formula  symmetry  functional  result
RbNiPO4  Pna2_1, no. 33  r2SCAN+U  largest altermagnetic band splitting 0.12 eV; average AM spin splitting 0.013 eV; energy of the lowest non-altermagnetic order relative to the lowest altermagnetic order 0.7 meV per magnetic atom
thallium barium selenide (Tl4BaSe3)  I4/mcm, no. 140  HSE06+D3  volume per atom 29.1 Å³/atom